Computed values

Compound	Symmetry	System	Method	Remark	Result
intermetallic Cu8In3Sn	P3m1	neutral In monovacancy (next to 12 Cu and 4 In), calculated in a cell of 36 atoms	r2SCAN+D3(BJ)-ATM	-	electronic density of states near the Fermi level (within about 0.4 eV) 0.265 states/eV per atom
La5Sb3Br	P63/mcm	neutral H interstitial, 36-atom cell	BEEF-vdW	-	electronic density of states near the Fermi level (within about 0.4 eV) 0.827 states/eV per atom
intermetallic Mg4NiCu	P4/mcc	-	r²SCAN	-	electronic density of states near the Fermi level (within about 0.4 eV) 0.377 states/eV per atom
scandium germanide (Sc5Ge3)	P63/mcm	Ta replacing Ge, 1 out of 12	r²SCAN	-	electronic density of states near the Fermi level (within about 0.4 eV) 0.649 states/eV per atom
TaMnB4	P6/mmm	neutral B vacancy, 48-atom cell	HSE06	-	electronic density of states near the Fermi level (within about 0.4 eV) 0.186 states/eV per atom; DOS spin polarization near EF 10.60 %; largest atomic spin magnetic moment 3.591 μB
strontium lanthanum gold germanide (SrLaAuGe)	F-43m	neutral N interstitial, calculated in a cell of 32 atoms	r²SCAN	-	electronic density of states near the Fermi level (within about 0.4 eV) 0.263 states/eV per atom
intermetallic Sr2MgAg3Bi4	C222	-	r²SCAN	-	electronic density of states near the Fermi level (within about 0.4 eV) 0.138 states/eV per atom
barium vanadium phosphide (BaV2P2)	I4/mmm	Cr replacing vanadium, 1 out of 10	PBEsol	-	electronic density of states near the Fermi level (within about 0.4 eV) 0.659 states/eV per atom
intermetallic Fe3Pt13	Amm2	neutral Pt monovacancy (site 4 of 7), calculated in a cell of 32 atoms	r²SCAN	-	electronic density of states near the Fermi level (within about 0.4 eV) 0.847 states/eV per atom; DOS spin polarization near EF -22.82 %; net spin magnetic moment per cell 29.1 μB; largest atomic spin magnetic moment 3.439 μB
Ti3TaSi2Ge2	Pmm2	Mo replacing Ta, 1 out of 4	HSE06	-	electronic density of states near the Fermi level (within about 0.4 eV) 0.384 states/eV per atom
RuCu3Al8	Pm-3m	Fe substituting for Al, 1 in 32	PBEsol	-	electronic density of states near the Fermi level (within about 0.4 eV) 0.413 states/eV per atom; DOS spin polarization near EF -5.99 %; net spin magnetic moment per cell 2.374 μB; largest atomic spin magnetic moment 2.471 μB
Pd8Si2S	P-1	neutral Si vacancy, 33-atom cell	PBEsol	doubtful: it relaxed to a cell whose proportions differ from the given one's by over 8%	electronic density of states near the Fermi level (within about 0.4 eV) 0.470 states/eV per atom
intermetallic PtNiCu2	I-4m2	Co replacing Cu (site 1 of 2), x_Co = 25%	HSE06	doubtful: the average over energy may be far from the value at the Fermi level itself, and can even change the other way	electronic density of states near the Fermi level (within about 0.4 eV) 0.332 states/eV per atom
Ti5Au2Al	I4/mmm	neutral Au vacancy, 32-atom cell	HSE06	-	electronic density of states near the Fermi level (within about 0.4 eV) 0.730 states/eV per atom
MgLa12In3	P4/mmm	neutral La vacancy (site 4 of 5), 32-atom cell	mBEEF	-	electronic density of states near the Fermi level (within about 0.4 eV) 1.284 states/eV per atom
Ti5Co3	P4/mmm	Pd substituting for Co (13-fold site), 1 in 12	r2SCAN+rVV10	-	electronic density of states near the Fermi level (within about 0.4 eV) 0.767 states/eV per atom; DOS spin polarization near EF 16.42 %; net spin magnetic moment per cell 7.418 μB; largest atomic spin magnetic moment 1.423 μB